First-principles data

r2SCAN+rVV10 on rescaled rev-vdW-DF2 geometries gives Ag in place of one Co atom 0.9 Å below the Co/Si-terminated CoSi(100) surface (Ag relaxes off the site) (remark: the same calculation in rev-vdW-DF2 missed its lab check on pure metals; the slab may have a lower magnetic state) an energy change on moving the impurity to this site from an equivalent site 4.3 Å below the surface of -1.79 eV.
BEEF-vdW on rescaled rev-vdW-DF2 geometries gives O substituting for one Si atom at a depth of 4.5 Å in Si-terminated CoSi2(111) (O does not stay on-site when relaxed) (remark: the same calculation in rev-vdW-DF2 missed its lab check on pure metals; the thin clean slab is slightly more stable with its upper planes slid; in this small cell a structure with slid planes lies lower; reference state: in this small cell a structure with slid planes lies lower) an energy change on moving the impurity to this site from an equivalent site 6.1 Å below the surface of -0.02 eV.
PBEsol on r2SCAN geometries gives Sn replacing Ru at the coherent twin interface with (10-11) twin plane in ruthenium metal in P63/mmc, hexagonal (remark: not checked against measurements) an E_seg at the tighter in-plane site of the fault, negative for binding of -0.192 eV and an E_seg at the most stable site near the fault, negative for binding of -0.197 eV.
r2SCAN (VASP) predicts that As_In at the (111) intrinsic stacking fault in indium(III) phosphide in F-43m, cubic (net charge 0 e) (remark: not checked against measurements) has a ΔE_seg (site adjacent to the fault plane, nearest position, negative = segregation favored) of -0.070 eV and a change in the fault energy per 1% of sites (of the In sites, estimated for a dilute random solution) of -1.4 mJ/m².
rev-vdW-DF2 predicts that Hf in place of one Ti atom 2.2 Å below the Ti(0001) surface (remark: this method missed its lab check on pure metals; magnetic, but relaxed without spin; reference state: magnetic, but relaxed without spin) has an energy change on moving the impurity to this site from an equivalent site 4.5 Å below the surface of 0.08 eV.
HSE06 on r2SCAN geometries (VASP) gives Zr_Si at the (4,1) SF on (0001) in silicon carbide in P63mc, hexagonal (polytype 4H, Zhdanov numbers along the outward normal of the Si face, net charge 0) (remark: not checked against measurements) a ΔE_seg = E(site nearest fault plane) − E(bulk cubic site) of 0.226 eV and a minimum segregation energy over sites near the fault (with respect to the cubic site in the bulk, negative for attraction) of 0.012 eV.
RPBE on r2SCAN geometries gives Se substituting for Si at the (110) stacking fault in tungsten disilicide in I4/mmm, tetragonal (R = 1/4[1-11]) (remark: not checked against measurements) a ΔE_seg (site adjacent to the fault plane, nearest position, negative = segregation favored) of 0.408 eV and an E_seg at the most stable site near the fault, negative for binding of 0.045 eV.
PBEsol on r2SCAN geometries predicts that Sb_Cu at the unstable stacking fault along the 1/6[11-2] slip path on (111) in copper in Fm-3m, cubic (remark: not checked against measurements) has a ΔE_seg (site adjacent to the fault plane, nearest position, negative = segregation favored) of -0.179 eV.
r2SCAN gives Sb on Te's site at the coherent twin boundary on (111) in ZnTe in F-43m (a rotation twin, charge -1) (remark: not checked against measurements) a dopant segregation energy at the site closest to the fault plane, taken from the side of the polar fault with the lower dopant energy, negative values meaning segregation is favored of 0.013 eV and a minimum segregation energy over sites near the planar fault, for the side of the polar fault on which the defect has the lower energy, negative if bound to the fault of 0.000 eV.
r2SCAN predicts that Ni_Au at the (111) intrinsic stacking fault in gold in Fm-3m, cubic (remark: not checked against measurements) has a ΔE_seg (site adjacent to the fault plane, nearest position, negative = segregation favored) of 0.073 eV and an E_seg at the most stable site near the fault, negative for binding of 0.005 eV.
PBEsol on r2SCAN geometries predicts that He_i at the I2 fault lying in the (0001) plane in aluminum nitride in P63mc, hexagonal (net charge 0 e) (remark: not checked against measurements) has a segregation energy at the lowest-energy site in the fault (negative = bound) of 0.320 eV and an E_seg at the most stable site near the fault, negative for binding of -0.005 eV.
PBEsol on r2SCAN geometries predicts that N_As at the (110) APB in indium(III) arsenide in F-43m, cubic (after shear displacement parallel to the boundary plane, starting from the ideal structure, defect charge q = 0) (remark: not checked against measurements; the reference site may not be converged) has a ΔE_seg (site adjacent to the fault plane, nearest position, negative = segregation favored) of 0.191 eV and an E_seg at the most stable site near the fault, negative for binding of -0.158 eV.